First-principles data

KNaEuNbO5 (P4/nmm) / r2SCAN / net magnetization: 0.00 μB per atom